Simulation summary

Formula  Space group  System  Theory  Remark  Result
amorphous In-Ga-Zn-O (In:Ga:Zn = 4:2:3)  -  In atom (with a share of the trapped electrons; neighbours O at 2.13, 2.13, 2.22 and 2.31 Å; nearest metal Ga at 2.57 Å; 3.84 Å from the defect) at interstitial H (charge -1; as a hydroxyl; nearest metals Zn at 2.4 Å, Zn at 2.6 Å, Ga at 2.7 Å, In at 2.8 Å and In at 2.8 Å)  HSE06 on r2SCAN geometries  such values missed their lab check, which had only other elements; a learned potential made the glass; metals trap two of the electrons, and in HSE06 such forms are almost never as stable as charge +1  indium-115 quadrupolar coupling C_Q -414 MHz; ηQ 0.87
gas-phase reaction SnMeCl3 → SnCl3 + Me  -  -  CCSD(T)//PBE0-D3(BJ)  -  bond dissociation enthalpy (BDE) at 298 K 289.2 kJ mol⁻¹
Mo₃Al₈  C2/m  Al antisite on the Mo site (Al_Mo), Wyckoff multiplicity 4, point symmetry Cs, monoclinic angle β = 101°  RPBE + dilute-defect thermodynamics with r2SCAN vibrations  not checked against measurements  base-10 logarithm of the equilibrium number of defects per lattice site at 400 °C in the stoichiometric compound -12.4; log10 of the equilibrium defect concentration per lattice site at 400 °C with 0.2 at.% excess Al -2.7; log10 of the equilibrium defect concentration per lattice site at 400 °C with 0.2 at.% excess Mo -21.1
TaN (tantalum(III) nitride)  P-6m2  free-standing [10-10] nanowire (d = 0.57 nm), wire stoichiometry Ta₆N₆, 12 atoms in the 1D unit cell, temperature 300 K, axial current flow  RPBE on rescaled r2SCAN geometries  not checked against measurements; gapped, so only thermal carriers conduct and the value is very unsure; run without spin, though it may be magnetic  ballistic conductance 0.0444 G₀; area-specific ballistic conductance G_bal/A 0.0133 ×10¹⁵ S/m²; ballistic conductance per area normalized to the bulk value 0.322; σ/σ_bulk (same constant τ) 0.0834
Cu atom at an interstitial site inside a suspended 2H-MoTe₂ monolayer  -  -  r2SCAN+rVV10  not checked against measurements  binding energy of the free neutral atom to the sheet (positive if bound) 2.17 eV
amorphous In-Zn-O with In:Zn = 1:3  -  18 non-hydroxyl O atoms (those within 4 Å of the defect) at an O vacancy holding two H (charge +2; as one H on metal and a hydroxyl; the missing O was bonded to 1 In and 3 Zn; nearest metals Zn at 2.0 Å, Zn at 2.3 Å, Zn at 2.4 Å, In at 2.4 Å and Zn at 3.2 Å)  r²SCAN  not checked against measurements; a learned potential made the glass; without the cell's charged background, about 0.2 eV higher per unit of positive charge  initial-state ⟨EB(defect) − EB(no defect)⟩ for the O 1s level of the same atoms 0.21 eV
SiF2 adsorbed on amorphous SiO2 with 4.1 OH per nm²  -  coverage 0.69 per nm², intact  r2SCAN+rVV10  one small patch, and a learned potential made the glass; the surface is metastable, as it has a lower form; at best metastable, as a reacted form is lower in r2SCAN+rVV10  surface distortion energy 0.21 eV; adsorbate contribution to the deformation energy 0.10 eV; interaction energy between the deformed adsorbate and the deformed surface -1.18 eV; non-local van der Waals contribution to the adsorption energy -0.14 eV; adsorption-induced change in zero-point energy 0.04 eV; highest harmonic ν̃ of the adsorbate 794 cm-1
single O₂ molecule in an interstitial position in amorphous InGaZnO₄  -  adjacent to a void, where the charge 0 state is a triplet O₂ molecule with one O bound to Zn (2.46 Å) and one bound to no metal  r²SCAN  a learned potential made the glass; not checked against measurements, and a related check on crystals missed; one site in one model  defect correlation energy U_eff 0.85 eV